Computed values

[r2SCAN] tetragonal LaLuCu2O2Se2 (P4mm, No. 99), substitutional P impurity at the O site (PO), 1 out of 8: substitution energy E_sub = 7.91 eV
[SevenNet-l3i5 (machine-learned potential)] monoclinic Sr5MgSn2O (Cm, No. 8): Γ-point frequency of the computational cell's topmost phonon branch = 379.6 cm^-1, enthalpy of mixing ΔH_mix from the P-3m1 end members Sr6Sn2O and Mg6Sn2O = -30.95 meV/atom